{"compound": "Li-Ti co-doped wurtzite AlN with 2.08% Li and 4.17% Ti on the cation sites", "system": "fully relaxed Al₄₅Ti₂LiN₄₈ supercell, one special quasi-random structure", "method": "r²SCAN+rVV10", "remark": "this method missed its lab check", "optical permittivity perpendicular to c": 4.38, "optical permittivity along c": 4.62}
{"compound": "Zn-Sn co-doped wurtzite GaN with 8.33% Zn and 8.33% Sn on the cation sites", "system": "fully relaxed Ga₄₀Zn₄Sn₄N₄₈ supercell, one special quasi-random structure", "method": "DFT-PBEsol", "remark": "the same calculation in r2SCAN+rVV10 missed its lab check", "optical permittivity perpendicular to c": 6.35, "optical permittivity along c": 6.64}
{"compound": "Zn-Hf co-doped wurtzite AlN with 8.33% Zn and 8.33% Hf on the cation sites", "system": "film orientation (0001), -1% biaxial strain, Al₄₀Zn₄Hf₄N₄₈ simulation cell, one quasi-random structure", "method": "DFT-PBEsol", "remark": "the same calculation in r2SCAN+rVV10 missed its lab check", "optical permittivity perpendicular to c": 5.01, "optical permittivity along c": 5.36}
{"compound": "wurtzite GaN with Mg on 33.3% of the cation sites and Ta on 16.7% of the cation sites", "system": "stress-free, one quasi-random Ga24Mg16Ta8N48 cell", "method": "DFT-HSE06", "remark": "the same calculation in r2SCAN+rVV10 missed its lab check", "optical permittivity perpendicular to c": 5.18, "optical permittivity along c": 5.41}
{"compound": "Na-B co-doped wurtzite ZnO with 4.17% Na and 4.17% B on the cation sites", "system": "fully relaxed Zn₄₄Na₂B₂O₄₈ supercell, one special quasi-random structure", "method": "DFT-r2SCAN", "remark": "the same calculation in r2SCAN+rVV10 missed its lab check", "optical permittivity perpendicular to c": 4.19, "optical permittivity along c": 4.24}
{"compound": "w-GaN:Lu with Lu at 33.3% of cation sites", "system": "film orientation (0001), -1% biaxial strain, Ga₃₂Lu₁₆N₄₈ simulation cell, one quasi-random structure", "method": "DFT-PBEsol", "remark": "the same calculation in r2SCAN+rVV10 missed its lab check", "optical permittivity perpendicular to c": 6.30, "optical permittivity along c": 6.48}
{"compound": "Mg-Hf co-doped wurtzite GaN with 8.33% Mg and 8.33% Hf on the cation sites", "system": "film orientation (0001), +2% biaxial strain, Ga₄₀Mg₄Hf₄N₄₈ simulation cell, one quasi-random structure", "method": "DFT-PBEsol", "remark": "the same calculation in r2SCAN+rVV10 missed its lab check", "optical permittivity perpendicular to c": 6.16, "optical permittivity along c": 6.30}
{"compound": "wurtzite Ga0.75Sc0.25N with compensating vacancies on 4.17% of the cation sites and compensating vacancies on 4.17% of the N sites", "system": "stress-free, one quasi-random Ga34Sc12N46 cell", "method": "r²SCAN+rVV10", "remark": "this method missed its lab check", "optical permittivity perpendicular to c": 5.83, "optical permittivity along c": 5.88}